Simulation summary

Calculations on a neutral Pu vacancy in PuRh3 (Pm-3m) (32-atom cell, Pu-rich) with PBEsol (remark: doubtful: the cells may be in different spin or electronic states, so their differences needn't come from the stated change) yield a defect formation energy of -3.9 eV.
Calculations on Si at the P position (site 2 of 2) in In6NP4As (#146) (1 in 8) with r2SCAN+SOC (remark: doubtful: it includes the strain energy of another functional's geometry) yield an energy of substitution of 2.0 eV.
With r2SCAN+D3(BJ), we obtain for an isolated sheet of ScBi2SbTe6 (#6) (2 layers) a directionally averaged hole effective mass (harmonic mean) of 0.789 m₀.
Calculations on SrLaPd2As2 (#44) with r2SCAN+SOC (remark: doubtful: it includes the strain energy of another functional's geometry) yield an E_mix (ref. LaPdAs and SrPdAs, both P63/mmc) of -10.29 meV/atom.
With PBEsol, we obtain for CaPtZnAl2(100) (#107) (10.3 Å film) a surface energy of 1.3 J/m2.
With HSE06, we obtain for Ga2AsSb(110) (#31) (8.1 Å film) a surface energy of 0.7 J/m2.
Calculations on Ca2MgSe3 (#71) with PBEsol yield a directionally averaged hole effective mass (harmonic mean) of 0.376 m₀, a Voigt–Reuss–Hill shear modulus of 35.18 GPa, an E_VRH of 87.04 GPa, a Poisson's ratio (Hill) of 0.237 and a longitudinal sound velocity vl (polycrystalline) of 5.054 km s⁻¹.
With SG4, we obtain for Al at the Ge position in SnGe3Te4 (#160) (1 in 12) (remark: doubtful: it includes the strain energy of another functional's geometry) an energy of substitution of 0.0 eV.